Simulation summary

Task: estimate the r2SCAN result for O at an interstitial site in amorphous In-Ga oxide (In:Ga = 2:1 at. ratio) (EF = E_CBM, μ_O = ½E(O2), peroxide site, bond lengths at q = 0: O(1)–Ga 1.86 Å, O(1)–In 2.17 Å, O(2)–In 2.22 and 2.52 Å) (remark: a learned potential made the glass; not checked against measurements, and a related check on crystals missed; one site in one model; includes a lasting rearrangement of the glass).
Answer: formation energy (charge -2) -0.78 eV

Q: What does RPBE//rev-vdW-DF2 give for O* on Ru(0001) with 5.9 pre-adsorbed N* per nm² (simulation cell of 1.02 nm² in the surface plane) (remark: the same calculation in rev-vdW-DF2 missed its lab check on clean surfaces)?
A: The formation energy (against H2O(g) and H2(g)) is 0.59 eV and the change in adsorption energy from the clean surface (positive if weaker) is 0.77 eV.

Q: What does HSE06 give for interstitial H near the interface of Si4O5N2 on Si(001) (0.5 Å into the amorphous Si4O5N2 from interface 1, bonded to 1 Si at charge +1, bonded to 1 Si at charge -1, Fermi level at the VBM of Si, against H2 molecules) (remark: one site in one model; includes a wider rearrangement of the stack; not converged with the cell's size; not checked against measurements)?
A: The formation energy (charge -1) is 0.90 eV.

Q: What does RPBE//rev-vdW-DF2 give for the CH3CH(CH3)NC(CH3)(O)NCH(CH3)CH3 adsorbate on Co(0001) (remark: the same calculation in rev-vdW-DF2 missed its lab check)?
A: The formation energy (against CH4(g), NH3(g), H2O(g) and H2(g)) is 10.90 eV.